Calculated properties

Compound & Symmetry & Method & Result \\
\hline
orthorhombic Sr$_{2}$AlSbTe$_{5}$ & Cmc2$_{1}$ & r²SCAN+rVV10 & cell volume per atom 33.0 A^3/atom \\
TlYCdCl6 & P-31c & r²SCAN+rVV10 & m$_{e}$* in the ab plane 0.65 m0; electron effective mass along c 1.6 m0 \\
monoclinic FeH$_{3}$C$_{4}$PO$_{4}$ & Cc & r²SCAN+rVV10 & energy above hull (E$_{hull}$) 545 meV/atom; cohesive energy (E$_{coh}$) 4.97 eV/atom; mass per unit volume 1.97 g/cm^3 \\
IrIn2 & Fddd & r²SCAN & cell volume per atom 20.0 A^3/atom \\
Am3NbO6 & P21/c & r²SCAN & number of 6d electrons per americium atom in filled states 1.0; centroid of the occupied Am 6d PDOS (E$_{VBM}$ = 0) -5.32 eV; number of 5f electrons per americium atom in filled states 6.6; centroid of the occupied Am 5f PDOS (E$_{VBM}$ = 0) -0.44 eV; number of 4d electrons per niobium atom in filled states 2.6; centroid of the occupied Nb 4d PDOS (E$_{VBM}$ = 0) -6.18 eV \\
hexagonal Sc$_{3}$RhAl$_{3}$Si$_{2}$ & P$\bar{6}$2m & r²SCAN & bulk resistivity times mean free path along the axis where the product is largest 29.9 ×10⁻¹⁶ Ω m² \\
vacancy-ordered double perovskite rubidium hexabromopalladate & - & r²SCAN+rVV10 & enthalpy of formation -1.15 eV/atom \\
monoclinic BiInBr$_{4}$ & C2/c & r²SCAN+rVV10 & number of 6s electrons per bismuth atom in filled states 2.0; centroid of the occupied Bi 6s PDOS (E$_{VBM}$ = 0) -10.28 eV; number of 6p electrons per bismuth atom in filled states 2.0; number of 5s electrons per indium atom in filled states 1.9; centroid of the occupied In 5s PDOS (E$_{VBM}$ = 0) -2.31 eV; number of 5p electrons per indium atom in filled states 0.9 \\